First-principles data

Crystal  Symmetry  Case  Method  Result
Mg2CdZn3Te6  P3m1  -  r2SCAN  cell parameter a 4.445 Å; c lattice constant 21.97 Å; mass density 4.959 g/cm3; average distance from each atom to its closest neighbor 2.706 Å
InAl4PAs4  #160  +1% biaxial strain in the (0001) plane  r2SCAN  cell parameter a 4.082 Å; c lattice constant 49.39 Å; mass density 3.868 g/cm3; average distance from each atom to its closest neighbor 2.452 Å; min. Al–1NN distance 2.375 Å; longest Al bond length in the first coordination shell 2.486 Å